| formula | space group | system | theory | result |
|---|---|---|---|---|
| Ru2HfAl | Fm-3m | - | isotropic Eliashberg theory in PBEsol | superconducting temperature by isotropic Eliashberg theory 0.4 K |
| Pd<sub>10</sub>CaSrH | Cmmm | - | r2SCAN+rVV10, from the Fermi surface | mean plasma frequency 3.72 eV |
| SnBrCl | Pnma | - | r2SCAN+rVV10 | energy above competing phases 24 meV/atom |
| Al<sub>2</sub>PtLi | Fm-3m | wavelength: 800, thickness: 10 | DFT (PBEsol) | contrast of the reflectance between polarisations at 800 nm 0 points |